Calculated properties

amorphous phase of In-Ga-Zn-O with 1:4:1 cation stoichiometry, Ga atom (bonded to 4 O; to 5 O without the defect; 2.97 Å from the defect) at interstitial H (charge +1; as a hydroxyl; nearest metals Ga at 2.4 Å, In at 2.8 Å, Ga at 2.8 Å, Ga at 3.0 Å and In at 3.1 Å) / HSE06 on r2SCAN geometries (remark: such values missed their lab check; a learned potential made the glass; the sign means little, as η is near 1) / nuclear quadrupole coupling constant C_Q of ⁷¹Ga: 15.6 MHz
amorphous gallium zinc oxide with an atomic Ga:Zn ratio of 5:1, Ga atom (bonded to 4 O; 3.32 Å from the defect) at an O vacancy holding one H (charge +1; as H on metal; the missing O was bonded to 3 Ga; nearest metals Ga at 1.7 Å, Ga at 1.8 Å, Ga at 2.6 Å, Ga at 3.3 Å and Ga at 3.4 Å) / r2SCAN (remark: such values missed their lab check; a learned potential made the glass; includes a lasting rearrangement of the glass) / nuclear quadrupole coupling constant C_Q of ⁷¹Ga: 26.2 MHz / η$_Q$: 0.80
amorphous indium gallium oxide with an atomic In:Ga ratio of 1:5, Ga atom (bonded to 4 O at 1.85 to 1.94 Å), defect-free, melt-quenched sample 7 / LAK on r2SCAN geometries (remark: such values missed their lab check; a learned potential made the glass) / nuclear quadrupole coupling constant C_Q of ⁷¹Ga: -16.4 MHz
Ga$_2$O$_3$ (amorphous), Ga atom (bonded to 4 O; 3.26 Å from the defect) at an O vacancy holding two H (charge +2; as one H on metal and a hydroxyl; the missing O was bonded to 3 Ga; nearest metals Ga at 1.8 Å, Ga at 1.8 Å, Ga at 2.3 Å, Ga at 2.9 Å and Ga at 3.3 Å) / LAK on r2SCAN geometries (remark: such values missed their lab check; a learned potential made the glass) / nuclear quadrupole coupling constant C_Q of ⁷¹Ga: 14.6 MHz
amorphous Ga-Zn oxide (Ga:Zn = 2:1), Ga atom (bonded to 4 O; 3.74 Å from the defect) at an O vacancy with one H 2.6 Å away (charge -1; as H on metal; the missing O was bonded to 3 Ga; the metals nearest to the vacant site are Ga at 1.4 Å, Ga at 1.6 Å, Ga at 2.2 Å, Ga at 3.4 Å and Zn at 3.4 Å) / HSE06 on r2SCAN geometries (remark: such values missed their lab check; a learned potential made the glass; metals trap two of the electrons) / nuclear quadrupole coupling constant C_Q of ⁷¹Ga: 10.2 MHz
amorphous indium gallium oxide with an atomic In:Ga ratio of 1:2, Ga atom (with a share of the trapped electrons; neighbours O at 1.90, 1.91 and 1.95 Å; nearest metal In at 2.69 Å; 1.46 Å from the defect) at an O vacancy holding one H (charge -1; as H on metal; the missing O was bonded to 1 In and 2 Ga; nearest metals Ga at 1.5 Å, In at 1.6 Å, Ga at 2.3 Å, Ga at 3.3 Å and In at 3.4 Å) / r2SCAN (remark: such values missed their lab check; a learned potential made the glass; metals trap two of the electrons, and in HSE06 such forms are almost never as stable as charge +1) / nuclear quadrupole coupling constant C_Q of ⁷¹Ga: -18.5 MHz / η$_Q$: 0.79